Ga-Zn-O in the amorphous phase (Ga:Zn at. ratio 2:1), H atom (neighbours Ga at 1.54 Å (which has 3 O), Zn at 1.98 Å (4 O); nearest O at 2.37 and 2.54 Å) at an O vacancy with one H 3.5 Å away (charge -1; as H on metal; the missing O was bonded to 2 Ga and 1 Zn; the metals nearest to the vacant site are Ga at 1.3 Å, Ga at 1.8 Å, Zn at 2.1 Å, Ga at 3.2 Å and Ga at 3.5 Å) by r²SCAN (remark: such values missed their lab check, which had only other elements; a learned potential made the glass; metals trap two of the electrons) => ²H quadrupolar coupling constant (C_Q) 0.079 MHz, EFG tensor asymmetry 0.16
clean (100) facet of ZrN, ordered monolayer of the thiol C4H10S (R-SH → RS* + ½ H2, R = butyl) by optB88-vdW on rev-vdW-DF2 geometries (remark: this kind of calculation missed its lab check) => coverage Γ of lowest E per molecule (tested at 3.18, 3.82 and 4.77) 3.18 molecules/nm²
structurally distorted (100)-oriented cubic TaN with a bare surface, N atom (bonded to 3 C, and to Ta of the surface) of intact adsorbed NMe3, 0.65 nm⁻² coverage by RPBE ΔSCF on r²SCAN+rVV10 geometries (remark: its lab check passed, but had no case like this; the thin slab distorts; the surface is metastable, as it has a lower form; the slab is probably too thin, so it may be 0.4 eV off; the hole is probably overscreened in this small cell) => N 1s BE (vs. EF, one-point calibration to experiment) 401.47 eV, N 1s chemical shift referenced to the substrate's own N 1s line 3.02 eV
fluorinated (110) face of rutile-phase SnO2 carrying 9.3 fluorine atoms per square nanometer, reaction Sn(CF3COO)3* + F* + CF3COOH(g) → Sn(CF3COO)4* + HF(g) at a top Sn atom (originally bonded to 5 O and 1 F), cell area 1.29 nm² by RPBE//r²SCAN+rVV10 (remark: not checked against measurements; a state may be metastable; sensitive to the slab's thickness) => ΔE of ligand uptake 1.33 eV
amorphous InGaZnO4 surface carrying 6.9 × 10¹⁴ OH/cm², band of the Ga-O stretch of OH bonded to Ga (one mode per cell) at the reacting site after the step O-H* + SiMe3(NMe2) → O-SiMe3* + HNMe2, simulation cell of 1.2 nm² by rev-vdW-DF2 (remark: one small patch, and a learned potential made the glass; the product may have lower forms) => ⟨d⟩ of the stretching bonds 1.841 Å
reaction Zr(CH3CH(CH2)CH3)Br3* + H* → ZrBr3* + CH3CH(CH3)CH3* on Al-terminated D023-ZrAl3(110) by optB88-vdW//rev-vdW-DF2 (remark: this method puts whole depositions too far uphill) => reaction energy with each species adsorbed separately 0.10 eV
amorphous-phase Si2N2O, one H2O molecule, at one cell's bottleneck, in a ring of 6 Si, 4 N and 2 O atoms, centred 1.89 Å from the nearest atom of the undisturbed glass, closest contact H to O 1.29 Å, at the transition state by r²SCAN+rVV10 (remark: a learned potential made the glass; for the intact gas, which may also react with the glass) => harmonic vibrational frequency of the guest's 7th highest mode with the glass atoms frozen 620 cm-1, harmonic vibrational frequency of the guest's 8th highest mode with the glass atoms frozen 490 cm-1
C2H4 adsorbed on bare monoclinic HfO2(001), coverage 0.95 per nm², intact by RPBE-D3//r²SCAN+rVV10 (remark: the surface is metastable, as it has a lower form; a bond of the surface opens) => adsorption energy (negative if bound) -0.76 eV